Simulation summary

Crystal, Symmetry, Case, Functional, Remark, Result
NaLi2AcBi2, P-3m1, -, B1WC, -, calculated band gap 0.9 eV
PtN2, Pa-3, -1.6% biaxial strain in the (001) plane, PET-MAD-S 1.6 (machine-learned potential), -, volume 9 Å³ per atom
KHCl2, R-3m, -, PBEsol, without LO-TO splitting, top optical phonon 991 cm⁻¹
VTiNbS6, Cm, -0.75% uniaxial strain along [010], PBEsol+DMFT, -, largest lasting moment of a d shell in the paramagnet 0.747 μB; largest instantaneous moment of a d shell 1.875 μB; mass enhancement of the quasiparticles 1.460
Ga2STe2, C2/m, +3.6% shear strain between [001] and [010], HSE06+D3(BJ), -, calculated smallest direct gap 1.648 eV
V2Sn3Te10, C2/m, -, r²SCAN+D3(BJ), -, net moment 0.2 μB per atom
NaLiMgZrSe4, P2/m, -0.5% uniaxial strain along [100], r2SCAN, -, "hole mass (harmonic mean over directions) 0.488 m_e; energy relative to the unstrained cell 0.143 meV/atom; uniaxial stress, positive in tension -0.422 GPa"
MnPt3O8, R-3m, -, HSE06, -, largest spin moment on one atom 3.139 μB; median energy of the optical transitions 6.969 eV
ordered MgSb0.5As1.5, Cmc21, -, r2SCAN, -, bulk modulus 50 GPa
Na2ScRuO6, P4/mmm, P4/mmm order with 67% unlike pairs, OFR2, -, density of states within about 0.4 eV of the Fermi level 0.399 states/eV per atom; spin polarisation near the Fermi level 36.26 %; largest spin moment on one atom 0.410 μB
V5Co, Cmmm, -, PET-OMat-S (machine-learned potential), -, volume 13 Å³ per atom
OsCuO3, R-3, -, HISS, "doubtful: a missing or small moment may come from starting with too little spin, or none", calculated band gap 0.0 eV
Nb3AlN2, P63/mmc, -3% biaxial strain in the (0001) plane, SevenNet-0 (machine-learned potential), -, volume 13 Å³ per atom
ordered PtGe0.5Si0.5, Pmma, -, SevenNet-l3i5 (machine-learned potential), -, volume 15 Å³ per atom
TlNbO4, P2/c, -, vdW-DF2, doubtful, hole mass (harmonic mean over directions) 1.660 m_e
Fe3Si2, R-3m, -, PBEsol, -, volume 12 Å³ per atom